Simulation summary

r2SCAN on r2SCAN+rVV10 geometries gives a Cl atom (in C2H6ClSi; bonded to Si; accepting an H bond from N) of the adsorbed product of the step N-H* + SiMe3Cl → N-SiMe2Cl* + CH4 on β-Si$_3$N$_4$ (0001) facet functionalized with NH$_2$ at 6.0/nm² and NH at 6.0/nm² (adsorbed at an areal density of 0.67/nm²) (remark: the product may have lower forms) a Cl Bader charge (ground state) of -0.79 e, a final-state partial charge on Cl from Bader analysis, including the charge of the core hole of 0.00 e and a Bader electrons gained by the adsorbate upon core-hole creation (overestimates the charge transfer) of 0.13.
r2SCAN on r2SCAN+rVV10 geometries gives a Cl atom (in Cl3Hf; bonded to Hf; Cl-Hf 2.30 Å) of reacted HfCl4 (split into Cl3Hf (on Al and O) and Cl (on Al)) on bare a-Al$_2$O$_3$ surface (adsorbed at an areal density of 0.90/nm²) (remark: one small patch, and a learned potential made the glass; other products may be lower) a Cl Bader charge (ground state) of -0.58 e, a final-state partial charge on Cl from Bader analysis, including the charge of the core hole of 0.13 e and a Bader electrons gained by the adsorbate upon core-hole creation (overestimates the charge transfer) of 0.19.
r2SCAN on r2SCAN+rVV10 geometries gives a Cl atom (bonded to Ta, and to 2 Mo of the surface; one of 2 alike) of intact adsorbed TaCl5 on bare Mo(110) (coverage 0.89 per nm²) (remark: at best metastable, as a reacted form is lower) a Cl Bader charge (ground state) of -0.63 e, a final-state partial charge on Cl from Bader analysis, including the charge of the core hole of -0.09 e and a Bader electrons gained by the adsorbate upon core-hole creation (overestimates the charge transfer) of 0.64.
r2SCAN on r2SCAN+rVV10 geometries predicts that a Cl atom (in Cl3Si; bonded to Si; one of 3 alike) of reacted SiCl4 (split into Cl3Si (on O) and Cl (on Si)) on amorphous SiO$_2$ with 4.1 Si-CH$_3$ groups/nm² (adsorbed at an areal density of 0.69/nm²) (remark: one small patch, and a learned potential made the glass; other products may be lower) has a Cl Bader charge (ground state) of -0.74 e, a final-state partial charge on Cl from Bader analysis, including the charge of the core hole of 0.03 e, a Bader electrons gained by the adsorbate upon core-hole creation (overestimates the charge transfer) of 0.11 and a range (max − min) of Cl 2p3/2 shifts over like atoms in the initial-state approximation of 0.17 eV.
r2SCAN on r2SCAN+rVV10 geometries predicts that a Cl atom (bonded to Nb; Cl-Nb 2.26 Å) of intact adsorbed NbCl5 on Si(100)-(2×1), with one H on each dimer atom (coverage 0.85 per nm²) has a Cl Bader charge (ground state) of -0.44 e.